Simulation summary

PBE0-D3(BJ) gives gaseous [Al(NCO)3]2 a shortest Al-N distance (centre to ligand) of 1.756 Å, a longest Al-N distance (centre to ligand) of 1.926 Å, an intrinsic atomic orbital charge on the central Al of 1.35 e, a Bader charge on the central Al of 2.54 e and a distance between the two central atoms of 2.855 Å.
PBE0-D3(BJ) predicts that gaseous Al(Me-amd)Cl2 (Me-amd: N,N'-dimethylacetamidinate) has a shortest Al-N distance (centre to ligand) of 1.894 Å, a longest Al-N distance (centre to ligand) of 1.897 Å, a Al-Cl distance (centre to ligand) of 2.108 Å, an intrinsic atomic orbital charge on the central Al of 1.09 e and a Bader charge on the central Al of 2.46 e.
PBE0-D3(BJ) predicts that gaseous [Al(NEtMe)3]2 has a shortest Al-N distance (centre to ligand) of 1.811 Å, a longest Al-N distance (centre to ligand) of 1.984 Å, an intrinsic atomic orbital charge on the central Al of 1.14 e, a Bader charge on the central Al of 2.47 e and a distance between the two central atoms of 2.791 Å.
DFT (r2SCAN) predicts that AlN (space group P6_3mc, No. 186) (hexagonal wurtzite, tensile loading parallel to [10-10], cell otherwise free to deform) has a shortest Al-N distance (among the unstrained crystal's neighbours, at the highest stress) of 1.91 Å and a longest Al-N distance (among the unstrained crystal's neighbours, at the highest stress) of 2.05 Å.